DFT results

ZnF2(110) with one added ZnF2 unit, ligand transfer F* + SiHCl(CH3)2 → Cl* + SiHF(CH3)2, which hands Cl to the added Zn atom (originally bonded to 5 F), 1.65 nm² cell / rev-vdW-DF2//r2SCAN+rVV10 (remark: r2SCAN+rVV10 missed its lab check on barriers) / activation barrier (from the adsorbed state) 0.54 eV / transition-state energy (relative to the separated reactants) -0.44 eV / reverse barrier (from the adsorbed products) 0.97 eV
one Zn atom on free-standing monolayer 1H-MoS₂ with O substituting both S atoms of one column / rev-vdW-DF2 on r2SCAN+rVV10 geometries (remark: not checked against measurements) / barrier to pass through the sheet from where it lands 5.34 eV